{"formula": "(110) YAgZrS4 surface", "sg": "Imma, orthorhombic", "case": "terminated by half a layer of Ag over S, from the bulk band edges", "xc": "r²SCAN", "ionization energy [eV]": 5.49}
{"formula": "Ba2NiP", "sg": "Imm2, orthorhombic", "xc": "r2SCAN+rVV10", "ΔHf [eV per atom]": -0.67}
{"formula": "monoclinic ZrO2", "case": "Ge_Zr–Sr_Zr center", "xc": "r²SCAN", "remark": "the host may rearrange around Ge_Zr–Sr_Zr(0); the host may rearrange around Sr_Zr(0)", "E_bind (energy released on pairing) for Ge_Zr^× + Sr_Zr^× -> (Ge_Zr-Sr_Zr)^× [eV]": 1.20}
{"formula": "Tc3Se4I", "sg": "P2_1/c, monoclinic", "case": "Te_I", "xc": "r2SCAN+rVV10 with HSE06 band edges", "unpaired electron count at charge +1": 0.00, "unpaired electron count at charge 0": 1, "unpaired electron count at charge -1": 0.00}